Simulation summary

Crystal; Case; Method; Remark; Result
InGaZnO4 quenched into the amorphous state at 270 K ps⁻¹; "Ga atom (bonded to 4 O; to 5 O without the defect; 2.36 Å from the defect) at an O vacancy holding two H (charge 0; as two H on metals; the missing O was bonded to 2 In and 2 Ga; nearest metals Ga at 1.8 Å, In at 2.1 Å, Ga at 2.4 Å, In at 2.5 Å and In at 3.6 Å)"; r²SCAN; "not checked against measurements; a learned potential made the glass; with the core hole its sign may differ"; "initial-state Ga 1s binding-energy shift (relative to its element's mean in the defect-free film) 0.57 eV; initial-state Ga 1s binding-energy shift (relative to the same atom without the defect) 0.27 eV"
amorphous oxide with a metal composition of In:Ga:Zn = 2:2:1; "Ga atom (bonded to 4 O; 2.35 Å from the defect) at interstitial H (charge +1; as a hydroxyl; nearest metals Ga at 2.3 Å, Ga at 2.5 Å, Zn at 2.6 Å, In at 2.7 Å and Zn at 3.2 Å)"; r²SCAN; "not checked against measurements; a learned potential made the glass; without the cell's charged background, about 0.2 eV higher per unit of positive charge; with the core hole its sign may differ"; "initial-state Ga 1s binding-energy shift (relative to its element's mean in the defect-free film) 0.07 eV; initial-state Ga 1s binding-energy shift (relative to the same atom without the defect) 0.21 eV"
a-In-Ga-O (cation ratio In:Ga = 1:2); "Ga atom (bonded to 4 O; to 5 O without the defect; 1.85 Å from the defect) at an O vacancy (charge 0; the missing O was bonded to 1 In and 2 Ga; nearest metals Ga at 1.6 Å, Ga at 1.8 Å, In at 2.2 Å, Ga at 3.2 Å and Ga at 3.5 Å)"; r²SCAN; "not checked against measurements; a learned potential made the glass; with the core hole its sign may differ"; "initial-state Ga 1s binding-energy shift (relative to its element's mean in the defect-free film) 0.57 eV; initial-state Ga 1s binding-energy shift (relative to the same atom without the defect) 0.23 eV"
amorphous In-Ga-Zn oxide (In:Ga:Zn = 10:1:1); "Ga atom (neighbours O at 1.86, 1.87, 1.90, 2.00 and 2.12 Å; nearest metal In at 3.05 Å), defect-free, quenched sample 1"; r²SCAN; "not checked against measurements; a learned potential made the glass"; initial-state Ga 1s binding-energy shift (relative to its element's mean in the defect-free film) -0.01 eV